The neutral point defect Rh$_{Mg}$ in PtRh$_2$MgB [P4/mmm, no. 123] (cell size N$_{atoms}$ = 30) was studied in DFT (PBEsol), where its density of states within about 0.4 eV of the Fermi energy equals 0.762 states/eV per atom.

Within DFT (r2SCAN), Ta4Ir4Al7Pb [I4/mmm] (middle pair) is found to have a density of states within about 0.4 eV of the Fermi energy of 0.322 states/eV per atom.